Simulation summary

Q: What does r2SCAN give for iridium-193 Mössbauer spectra of Ga7IrLa2 (P-4m2)?
A: The Ir isomer shift δ (vs. Ir metal) is -0.19 mm/s.

Q: What does r2SCAN give for iridium-193 Mössbauer spectra of IrLa2Si3 (Fmmm)?
A: The Ir isomer shift δ (vs. Ir metal) is 0.71 mm/s.